[WC] Ge2Si (I4/mmm): calculated band gap = 0.0 eV
[DFT (PBE)] SrCo2O3 (Cmmm), -0.8% biaxial strain in the (010) plane: longest distance from Co to its first shell of neighbours = 1.906 Å, strain normal to the (010) plane = 0.560 %
[PET-MAD-S 1.6 (machine-learned potential)] TaPtSe4 (P2/m) (remark: doubtful: it includes the strain energy of another functional's geometry): formation energy = -0.6 eV per atom
[DFT (PBE)] AuCuCd2Pb2 (F222), uniaxial strain ∥ [001]: +1.5% (remark: doubtful): mean transverse strain = -0.422 %
[DFT (LDA)] Fe2CoPd (Imm2), in the Fe2CoNi lattice: magnetic moment = 1.5 μB per atom
[DFT (PBEsol)] TaNb5N6 (Pmm2), -0.5% biaxial strain in the (100) plane: lattice constant a = 2.940 Å, lattice constant b = 8.525 Å, lattice constant c = 5.042 Å, density = 9.584 g/cm³, mean distance to the nearest neighbour = 2.202 Å, shortest distance from Ta to its first shell of neighbours = 2.195 Å
[DFT (PBEsol)] Fe2Pt3Pd3 (P4mm): volume = 14 Å³ per atom
[r2SCAN+rVV10] YIn2N3 (P-3m1): calculated smallest direct gap = 1.422 eV
[CHGNet 0.3.0 (machine-learned potential)] BN (F-43m), ε_biax = +1.5% in the (111) plane: energy relative to the unstrained cell = 6.136 meV/atom, mean in-plane stress, positive in tension = 10.56 GPa
[hybrid DFT (HSE06)] MgScS2I (I-4m2), in the MgScSe2I lattice: calculated smallest direct gap = 2.999 eV
[HSE06@PBE] CaPbF4 (R-3m), +2% biaxial strain in the (0001) plane: calculated band gap = 5.9 eV
[DFT (r2SCAN)] Cs2RbCoF6 (P-1): largest spin moment on one atom = 3.240 μB